Simulation summary

r²SCAN predicts that Y2Co9Ni6Cu2 (C2/m, No. 12) has an E_form of -0.10 eV per atom.
r²SCAN predicts that Hg2SnS4 (I-4, No. 82) has an E_form of -0.31 eV per atom.
HSE06 gives Ba2PdO2Cl2 (I4/mmm) an E_form of -2.12 eV per atom.
HSE06 gives MgBeH4 (C222_1, No. 20) an E_form of -0.13 eV per atom.
r²SCAN gives NaGeH3 (R3m, No. 160) an E_form of -0.05 eV per atom.
r²SCAN predicts that VSCl (I41md) has an E_form of -1.36 eV per atom.
GGA-PBE predicts that BaFe2O4 (Ama2, No. 40) has an E_form of -1.86 eV per atom.
r²SCAN+rVV10 predicts that Sc2GeF8 (P4/nmm, No. 129) has an E_form of -3.66 eV per atom.
r²SCAN+U gives Cs3FeO4 (Pnma, No. 62) an E_form of -1.50 eV per atom.
GGA-PBE predicts that LaYFe4 (F-43m, No. 216) has an E_form of 0.03 eV per atom.
HSE06 predicts that BaPb2MgF8 (P4mm, No. 99) has an E_form of -3.11 eV per atom.
r²SCAN+rVV10 predicts that Tl2Ag2TeS (P2_1/m, No. 11) has an E_form of -0.25 eV per atom.